{"formula": "gaseous RhCp(NCMe)", "case": "name: (acetonitrile)(cyclopentadienyl)rhodium", "xc": "r²SCAN-D4//ωB97X-D3(BJ)", "remark": "not checked against measurements; the ion may have a lower form", "adiabatic electron affinity EA_ad [eV]": 1.12}